## wurtzite AlN (P63mc), Hf on Al's site next to interstitial N, charge +1, spin 1/2, about C1 symmetry, nucleus: Al with 4 N at 1.86 to 1.89 Å, 5.21 Å from the atom with the most spin
r²SCAN on HSE06 geometries results
remark: the isotropic part lacks core polarization
isotropic ²⁷Al hyperfine coupling a: 6.95 MHz
axial ²⁷Al hyperfine coupling b (A∥ = a + 2b): 0.95 MHz

## theta-aluminium oxide, fluorine-magnesium pair (F_O–Mg_Al), charge -1, spin 1/2, on the O site with 3 Al at a mean 1.83 Å and the Al site with 6 O at a mean 1.93 Å, about C1 symmetry, nucleus: Al with 3 O at 1.77 to 1.80 Å and 1 F at 1.89 Å, with the most spin
HSE06 hybrid DFT results
remark: this charge is never the stable one; the isotropic part lacks core polarization
isotropic ²⁷Al hyperfine coupling a: 609 MHz
axial ²⁷Al hyperfine coupling b (A∥ = a + 2b): 26.5 MHz